formula; symmetry; case; method; result
β-gallium oxide; C2/m, No. 12; Nᵢ, charge +2, spin 1/2, about C1 symmetry, nucleus: Ga with 4 O at 1.83 to 1.89 Å, 2.86 Å from the atom with the most spin; DD-PBE0 on HSE06 geometries; "nuclear quadrupole coupling constant (NQCC) of gallium-69 14.6 MHz; Voronoi atomic spin population ρ 0.003 electrons"
wurtzite gallium nitride; P6₃mc, No. 186; V_{Ga}-Fᵢ associate, charge -1, spin 1/2, about C1 symmetry, nucleus: Ga with 4 N at 1.94 to 1.95 Å, 4.69 Å from the atom with the most spin; HSE06; "nuclear quadrupole coupling constant (NQCC) of gallium-69 2.45 MHz; quadrupole asymmetry parameter 0.51; Voronoi atomic spin population ρ 0.003 electrons; s-orbital spin population in the atom's PAW sphere 0.001 electrons; l = 1 component of the spin population in the atom's PAW sphere 0.003 electrons; d-projected spin magnetization within the atom's PAW sphere 0.001 electrons"
InGaZnO4; P2/m; Zn on Ga's site, Ga and Zn ordered in rows, charge 0, spin 1/2, about Cs symmetry, nucleus: Ga with 5 O at 1.88 to 2.00 Å, 1.94 Å from the atom with the most spin; HSE06; "nuclear quadrupole coupling constant (NQCC) of gallium-69 23.3 MHz; quadrupole asymmetry parameter 0.05; Voronoi atomic spin population ρ -0.011 electrons; s-orbital spin population in the atom's PAW sphere -0.004 electrons; l = 1 component of the spin population in the atom's PAW sphere -0.009 electrons; d-projected spin magnetization within the atom's PAW sphere -0.001 electrons"